First-principles data

a-SiO₂ (4.1 OH/nm²), Cl atom (in Cl2Ta; bonded to Ta; accepting an H bond from O) of the adsorbed product of the step O-H* + (O)2TaCl3* → (O)3TaCl2* + HCl (earlier: TaCl5 binds at O-H and loses Cl as HCl, then the grafted group loses Cl as HCl to another O-H), surface coverage 0.69 nm⁻²
functional: HSE06 ΔSCF on r2SCAN+rVV10 geometries
remark: not checked against measurements; one small patch, and a learned potential made the glass; the surface is metastable, as it has a lower form; the product may have lower forms
Cl 2p3/2 binding energy shift relative to the average over inequivalent Cl atoms bonded to Ta in gas-phase TaCl₅: -0.98 eV

Al₂O₃(0001) (α phase, clean surface), Cl atom (bonded to Al of the surface) of the adsorbed product of the step SiMe3Cl → SiMe3* + Cl*, surface coverage 0.73 nm⁻²
functional: HSE06 ΔSCF on r2SCAN+rVV10 geometries
remark: not checked against measurements; the product may have lower forms
Cl 2p3/2 core-level shift vs. Si-bonded Cl in gaseous Me3SiCl: -2.31 eV

O-precovered Ru(0001) (0.25 ML, hcp sites, 2×2), Cl atom (bonded to Zr) of intact adsorbed ZrCl4, surface coverage 0.99 nm⁻²
functional: PBEsol ΔSCF on r2SCAN+rVV10 geometries
remark: not checked against measurements
Cl 2p3/2 XPS chemical shift referenced to Cl bonded to Zr in the free ZrCl₄ molecule after addition of the adsorbate-free surface's work function: -2.25 eV